Calculated properties

Q: What does RPBE give for the (31-2) surface of Ti3Nb2C4 [C2/m] (slab: large)?
A: The Ead of H using RPBE is -0.85 eV, the Ead of Cl using RPBE is -2.07 eV and the DFT-RPBE ΔΔE_ads(H − Cl) is 1.22 eV.